Computed values

compound  case  functional  calculated band gap [eV]  expt.
orthorhombic tungsten semicarbide  -0.8% (001) biaxial strain  rev-vdW-DF2  0.0  unstrained W2C (orthorhombic, Pbcn): band gap 0 eV (metallic, no gap)